DFT results

crystal & space group & functional & formation energy [eV/atom] \\
\hline
LiBaAlTe3 & Cmcm & DFT (r2SCAN) & -1.22 \\
Sc$_{3}$NbN$_{4}$ & Pm$\bar{3}$m & DFT (r2SCAN) & -1.98 \\
Zr$_{3}$BSe$_{2}$ & P6$_{3}$/mmc & DFT (r2SCAN) & -1.36 \\
Sr$_{8}$Be$_{2}$GeSi$_{5}$B$_{4}$O$_{28}$ & P1 & DFT (r2SCAN) & -3.05 \\
SrZnOS & R3m & rev-vdW-DF2 & -1.93 \\
Al$_{5}$Nb$_{3}$O$_{12}$ & Cmcm & r2SCAN+rVV10 & -2.99 \\
CaPtSn2O6 & Cmmm & DFT (r2SCAN) & -1.90 \\
BeAs & I4/mmm & DFT (r2SCAN) & -0.08 \\